Cs2LiGaH4F2 in #12 | GLLB-SC | mean electron effective mass 0.68 m_e
LaLuAl2O6 in #51, ε_biax = -2.4% in the (010) plane | PBE | mean electron effective mass 0.75 m_e